DFT results

Within DFT (r2SCAN), RuNi2Cu3 [Pm] (+1% biaxial strain in the (010) plane) is found to have a longest distance from Ni to its first shell of neighbours of 2.604 Å and a strain normal to the (010) plane of -0.684 %.

Sc2ZrIn [P4/mmm] was studied in DFT-PBEsol, where its volume equals 22 Å³ per atom.

Within vdW-DF-cx, VPtS2Se2 [Pm] (remark: doubtful: it includes the strain energy of another functional's geometry) is found to have a formation energy of -0.6 eV per atom.

LaCoSi [P4/nmm] was studied in TM, where its volume equals 19 Å³ per atom.